| formula | space group | case | method | remark | result |
|---|---|---|---|---|---|
| adlayer of MeCp on Al/Sc-terminated Al3Sc(111) | - | 1.16 nm² of surface per periodic cell | RPBE//rev-vdW-DF2 | not checked against measurements; a forced packing, past saturation | mean formation energy per adsorbate (4.3 per nm², against CH4(g) and H2(g)) 8.08 eV |
| amorphous SiO2 network averaging 1/6 OH group per Si atom (model stoichiometry Si36O75H6) | - | reaction Si-OH + HF → Si-F + H2O of one molecule with one Si-OH bond, single typical site, bond length 1.61 Å, target Si coordination: 4 O, leaving O coordination: 1 H and 1 Si, angle to the bond at O: 127° | r2SCAN+rVV10 | barely checked against measurements; the glass is a bond-switching model; probably about 0.2 eV too low, to judge by coupled cluster on molecules; the highest of 2 saddles | transition-state energy (relative to the free gas and the empty glass) 0.59 eV; activation barrier (from the molecule's lowest state beside the bond) 1.14 eV |
| α-Al2O3 | R-3c | Ga on Al's site, net spin 1 μB at charge -1 and 0 μB at charge -2 | HISS + one-dimensional multiphonon theory with HSE06 coupling | one charge is never the lowest (negative U); such values missed their lab check badly, and real capture can be far faster | direct multiphonon capture cross-section at 300 K (electron capture at charge -1) 9.4e-16 cm² |
| elementary step Al(CH3)2Cl* → Al(CH3)Cl* + CH3* on IrAl(110) with mixed Al/Ir termination | - | - | r2SCAN+rVV10//rev-vdW-DF2 | the same calculation in rev-vdW-DF2 missed its lab check; only an estimate, as no saddle converged | activation barrier from the adsorbed reactant 0.23 eV; energy of the transition state relative to the gas-phase reactant -1.97 eV |
| Cl on O's site in amorphous In-Zn oxide (In:Zn = 1:2) | - | Fermi level at the conduction band minimum, against ½Cl2 and ½O2 | DD-PBE0 | a learned potential made the glass; not checked against measurements; some of its traps are shallow in r2SCAN, and may ionise in a larger cell | standard deviation over sites of the formation energy (charge -1) 0.94 eV |
| Pca2₁ Hf0.5Zr0.5O2 with 6.25% Ce on the cation sites | - | (111) epitaxial film, biaxial strain of -3%, alloy modelled by one Hf15Zr15Ce2O64 SQS, spatially uniform switching by oxygen transit through the metal planes, via Pbcm | PBEsol | not checked against measurements | switching barrier 119.8 meV per formula unit; energy of the reversed state relative to the start, with the dopants left in place 9.1 meV per formula unit; spontaneous polarization (half the charge switched along c) 66.5 μC/cm² |
| HfO2 film on the In-terminated InAs(001) substrate | - | Hf atom (bonded to 6 O at 2.01 to 2.28 Å; 4.3 Å into the amorphous HfO2 from the interface) in a stack | r2SCAN ΔSCF on HSE06 geometries | atoms' shifts narrowly missed their lab check; one small model of the interface; the frozen core made Hf's shifts 21% too large in test molecules | core-level Hf 4f binding-energy shift (relative to the mean line inside the amorphous HfO2) 0.15 eV |
| hexagonal Zr | P63/mmc | 1/3[1-100](0001) slip, 2% in-plane biaxial compression | RPBE on r2SCAN geometries | not checked against measurements | unstable stacking fault energy (relaxed only along the normal) 262 mJ/m²; fault energy after the whole slip (relaxed only along the normal) 215 mJ/m² |